In₂SbTe (space group P4/mmm) | MACE-MPA-0 (machine-learned potential) | shear modulus (Hill average) 20.91 GPa | Young's modulus (Hill average) 54.66 GPa | elastic constant C11 69.51 GPa | elastic constant C12 46.29 GPa | elastic constant C13 23.09 GPa | elastic constant C33 101.9 GPa
ZnCa₂Si (space group Fm-3m) | WC | density of states within about 0.4 eV of the Fermi level 0.304 states/eV per atom
Zn₃NbTi₂ (space group P4/mmm), Zr incorporated on the Ti sublattice, 1 out of 8 | r2SCAN | lattice constant a 2.856 Å | lattice constant c 11.52 Å | mean distance from the doped site to its 12 nearest neighbours 2.842 Å | change in volume per atom 1.673 %
AlGa₂Au₃ (space group Pmmn), (0 0 1) face, 15.7-Å-thick slab | r2SCAN+SOC | calculated band gap 0.00 eV
Al₅V₄ (space group I4/mmm) | HSE06 | formation energy -0.23 eV/atom
ScHfPd6 (space group P4/mmm) | mBEEF | density of states within about 0.4 eV of the Fermi level 0.450 states/eV per atom
As₂S₅ (space group C2/c) | B1WC | calculated widest gap near the Fermi level 2.244 eV | calculated gap between filled and empty levels 2.244 eV [observed: As2S5 (amorphous): optical gap 2.2 eV (optical absorption edge)]
Y9In3O2 (space group P-3m1) | mBEEF | density of states within about 0.4 eV of the Fermi level 0.797 states/eV per atom